Calculated properties

formula; symmetry; theory; result; measured
Mg3TiSe5; P21/m; r²SCAN+rVV10; "density 4.48 g/cm³; energy above competing phases 24 meV/atom; cohesive energy 4.05 eV/atom; states at Fermi level 0.03 per eV per atom"; -
MnRh3Sb4; Pm; r²SCAN+rVV10; "density 9.13 g/cm³; energy above competing phases 80 meV/atom; cohesive energy 4.45 eV/atom; states at Fermi level 0.46 per eV per atom"; -
NiTi2N3; C2/m, no. 12; r²SCAN; "density 5.07 g/cm³; energy above competing phases 106 meV/atom; cohesive energy 5.95 eV/atom"; -
AgTiNbO5; C2/m, no. 12; r²SCAN; "density 5.02 g/cm³; energy above competing phases 34 meV/atom; cohesive energy 6.05 eV/atom"; -
MgZrIrAl; F-43m, no. 216; r²SCAN; "density 8.41 g/cm³; energy above competing phases 52 meV/atom; cohesive energy 5.25 eV/atom"; -
CuCd2AuS4; Cmmm; r²SCAN; "density 6.60 g/cm³; cohesive energy 3.07 eV/atom; states at Fermi level 0.046 per eV per atom"; -
Li2NiMo3N6; P6322, no. 182; r²SCAN; "density 6.63 g/cm³; energy above competing phases 64 meV/atom; cohesive energy 5.04 eV/atom; states at Fermi level 0.36 per eV per atom"; -
Rb3Au4In; R3m; r²SCAN; "density 7.21 g/cm³; cohesive energy 2.56 eV/atom; states at Fermi level 0.214 per eV per atom"; -
B3 magnesium selenide; -; r²SCAN; "density 3.26 g/cm³; energy above competing phases 5 meV/atom; cohesive energy 3.59 eV/atom"; MgSe (phase not stated): density = 4.21 g/cm³, cohesive energy = 662 kJ/mol, or 3.43 eV per atom (heats of formation)
Hg2CdF6; Cmce; r²SCAN; "density 8.51 g/cm³; energy above competing phases 19 meV/atom; cohesive energy 2.70 eV/atom"; -
MnHf2TaN5; C2/m, no. 12; r²SCAN; "density 11.15 g/cm³; energy above competing phases 28 meV/atom; cohesive energy 6.75 eV/atom; states at Fermi level 0.12 per eV per atom"; -
SiS3; P-1; r²SCAN+rVV10; "density 2.07 g/cm³; energy above competing phases 11 meV/atom; cohesive energy 4.07 eV/atom"; -
Gd2SnO5; Pnma, no. 62; r²SCAN+rVV10; "density 7.33 g/cm³; energy above competing phases 85 meV/atom; cohesive energy 6.36 eV/atom"; -
Fe2Ni2PdAs4; C2/m, no. 12; r²SCAN+rVV10; "density 7.77 g/cm³; energy above competing phases 137 meV/atom; cohesive energy 4.17 eV/atom; states at Fermi level 0.45 per eV per atom"; -
Mg5SiP2; C2; r²SCAN+rVV10; "density 2.04 g/cm³; energy above competing phases 33 meV/atom; cohesive energy 3.17 eV/atom"; -
ZnHfN2; Pna21, no. 33; r²SCAN; "density 8.44 g/cm³; cohesive energy 5.47 eV/atom"; -
La2Be2GaGe; P63mc, no. 186; r²SCAN; "density 5.67 g/cm³; energy above competing phases 97 meV/atom; cohesive energy 4.23 eV/atom; states at Fermi level 0.42 per eV per atom"; -
AgBi2Te4; P1; r²SCAN+rVV10; "density 7.77 g/cm³; energy above competing phases 14 meV/atom; cohesive energy 2.81 eV/atom; states at Fermi level 0.11 per eV per atom"; -
SnVO2; P1; r²SCAN+U+rVV10; "density 5.71 g/cm³; energy above competing phases 56 meV/atom; states at Fermi level 0.06 per eV per atom"; -
SrLa3SbSe4; C2/c, no. 15; r²SCAN; "density 5.97 g/cm³; energy above competing phases 39 meV/atom; cohesive energy 5.05 eV/atom"; -
Mn4H3; P-42m, no. 111; r²SCAN; "density 5.46 g/cm³; energy above competing phases 5 meV/atom; cohesive energy 2.89 eV/atom; states at Fermi level 0.22 per eV per atom"; -
Au2SbSe3; P-1, no. 2; r²SCAN+rVV10; "density 7.82 g/cm³; energy above competing phases 49 meV/atom; cohesive energy 3.20 eV/atom"; -
MnGeS3; P63/mmc; r²SCAN+rVV10; "density 3.73 g/cm³; energy above competing phases 189 meV/atom; cohesive energy 3.85 eV/atom; states at Fermi level 0.17 per eV per atom"; -
Ba3Ni3As4; P2/m, no. 10; r²SCAN; "density 6.12 g/cm³; energy above competing phases 122 meV/atom; cohesive energy 3.94 eV/atom; states at Fermi level 0.49 per eV per atom"; -
Fe2GeO5; P21/c, no. 14; r²SCAN; "density 5.67 g/cm³; cohesive energy 5.08 eV/atom"; -
Ag5S3; Amm2, no. 38; r²SCAN+rVV10; "density 6.69 g/cm³; energy above competing phases 22 meV/atom; cohesive energy 3.22 eV/atom; states at Fermi level 0.11 per eV per atom"; -
NiGa2Sb3; P3m1, no. 156; r²SCAN+rVV10; "density 6.42 g/cm³; energy above competing phases 64 meV/atom; cohesive energy 3.40 eV/atom; states at Fermi level 0.21 per eV per atom"; -
LaV3SiBi; Amm2; r²SCAN; "density 7.09 g/cm³; energy above competing phases 170 meV/atom; cohesive energy 4.76 eV/atom; states at Fermi level 0.58 per eV per atom"; -
MnCo3; P63/mmc, no. 194; GGA-PBEsol; "density 9.44 g/cm³; energy above competing phases 62 meV/atom; states at Fermi level 1.12 per eV per atom"; -
CoRhZrTe6; Pm, no. 6; r²SCAN+rVV10; "density 7.22 g/cm³; energy above competing phases 70 meV/atom; cohesive energy 4.04 eV/atom; states at Fermi level 0.40 per eV per atom"; -
Mn3RuH; P4/mmm, no. 123; r²SCAN; "density 7.68 g/cm³; energy above competing phases 74 meV/atom; cohesive energy 3.71 eV/atom; states at Fermi level 0.47 per eV per atom"; -
In4WO5; P21/c, no. 14; r²SCAN; "density 7.35 g/cm³; energy above competing phases 46 meV/atom; cohesive energy 4.69 eV/atom; states at Fermi level 0.15 per eV per atom"; -